First-principles data

ScHf2TaO8 (scandium hafnium tantalum oxide) [I-4] was studied in PBE (remark: doubtful), where its mean distance to the nearest neighbour equals 2.010 Å, its lattice constant c equals 10.45 Å and its mean distance from the Hf site to its first shell of neighbours equals 2.154 Å.

Within r2SCAN, vanadyl phosphate (VPO5) [C2/c] is found to have an electron effective mass of 0.99 electron masses.

Within LDA, ordered Ga0.2Al0.8Sb [R3m] (biaxial ε_∥ = +1.5%, (0001) plane) is found to have an electron effective mass of 0.07 electron masses.

Within MACE-MPA-0 (machine-learned potential), CHf4P3 [Pmmm] (remark: without LO-TO splitting) is found to have a highest zone-center phonon of 437 cm⁻¹.

Within r2SCAN, wurtzite aluminum phosphide (+3% strain along [11-20], no Poisson relaxation) is found to have a mean electronic relative permittivity of 7.408. As measured, unstrained AlP (cubic, F-43m) has an electronic permittivity of 7.4.

GST124 (GeSb2Te4) [R-3m] was studied in PBEsol, where its lattice constant a equals 4.245 Å, its lattice constant c equals 38.82 Å, its density equals 6.798 g/cm³, its mean distance to the nearest neighbour equals 2.980 Å, its shortest distance from Sb to its first shell of neighbours equals 3.016 Å and its longest distance from Sb to its first shell of neighbours equals 3.132 Å. When it is measured, a = 4.24, c = 41.125 Å (stable, layered) and the density is 6.467 g/cm³ (stable, layered, calculated from lattice parameters).

Within PBE, AlB5P6 [Cm] ([100] axis strained uniaxially by -1.6%) is found to have a volume of 13 Å³ per atom.

Within mBJ, TiGeSiO6 [P2] (remark: doubtful) is found to have an electron effective mass of 5.59 electron masses.

Within optB88-vdW, Hf3Al3C5 [P63/mmc] (-2% biaxial strain in the (0001) plane) is found to have a density of states within about 0.4 eV of the Fermi level of 0.081 states/eV per atom.

A freestanding sheet of VSn2S6 (vanadium tin sulfide) was studied in PBE (remark: doubtful), where its work function equals 5.9 eV.

Within SevenNet-0 (machine-learned potential), ScB4N5 [R3m] is found to have a lowest optical phonon at the zone centre (negative if imaginary) of -101.9 cm⁻¹.

A freestanding sheet of molybdenum ditelluride (MoTe2) (uniaxially strained in-plane by +1.6%, normal to a shortest lattice vector, remaining dimensions unchanged) was studied in Stillinger-Weber (force field), where its energy relative to the unstrained cell equals 2.470 meV/atom and its uniaxial stress, positive in tension equals 1.329 N/m.

Nb4As3P [P1] (P1 order with 44% unlike pairs) was studied in SevenNet-0 (machine-learned potential), where its volume equals 18 Å³ per atom.

TaWMo2Ge4Si4 [Imm2] (at 5 GPa) was studied in PBE, where its volume equals 14 Å³ per atom.

Within PBE, HfNbC2 (hafnium niobium carbide) [R-3m] (fixed TaNbC2 cell) is found to have a mean distance to the nearest neighbour of 2.227 Å and a mean distance from the Hf site to its 6 nearest neighbours of 2.265 Å.

AuCo4GaS8 (gold cobalt gallium sulfide) [F-43m] was studied in r2SCAN, where its calculated smallest direct gap equals 1.028 eV.

KCu3MnS4 [P-43m] (+1.5% biaxial strain in the (001) plane) was studied in PBEsol, where its density of states within about 0.2 eV of the Fermi level equals 0.556 states/eV per atom, its spin polarisation near the Fermi level equals 100 %, its largest spin moment on one atom equals 2.572 μB, its energy relative to the unstrained cell equals 0.892 meV/atom and its mean in-plane stress, positive in tension equals 0.510 GPa.

A freestanding sheet of BrI7Pb2Sn2 (strained +2% along both in-plane axes) was studied in r2SCAN (remark: doubtful), where its ionization energy equals 6.4 eV.

Mg7MnAs4 (magnesium manganese arsenide) [P-42m] was studied in PBE, where its lattice constant a equals 6.225 Å, its lattice constant c equals 7.176 Å, its density equals 3.134 g/cm³, its mean distance to the nearest neighbour equals 2.646 Å, its shortest distance from Mn to its first shell of neighbours equals 2.488 Å and its longest distance from Mn to its first shell of neighbours equals 2.488 Å.

Ir3Co5Si8 (iridium cobalt silicide) [Cm] was studied in MACE-MPA-0 (machine-learned potential), where its bulk modulus equals 178 GPa.

Within PBEsol, MgZnBi4O12 (magnesium zinc bismuth oxide) [Pm] is found to have a lattice constant a of 5.344 Å, a lattice constant b of 7.854 Å, a lattice constant c of 5.724 Å, a density of 7.724 g/cm³, a mean distance to the nearest neighbour of 2.085 Å and a β of the conventional cell of 90.17 °.

TaGe [F-43m] was studied in PET-OMAD-S (machine-learned potential), where its volume equals 24 Å³ per atom.

Cu2ScAlO4 (copper scandium aluminum oxide) [C2/m] ([010] axis strained uniaxially by +0.5%) was studied in PET-OMat-S+D3(BJ) (machine-learned potential), where its energy relative to the unstrained cell equals 0.174 meV/atom and its uniaxial stress, positive in tension equals 0.978 GPa.

A freestanding sheet of germanium selenide (GeSe) (fixed GeS cell) was studied in HSE06@PBE, where its electron affinity equals 3.2 eV.